Simulation summary

CCSD(T)//ωB97X-D3(BJ) predicts that the gas-phase dissociation InH3(NCMe) → InH2(NCMe) + H (NCMe: acetonitrile) (remark: not checked against measurements) has a D_0 of 3.15 eV.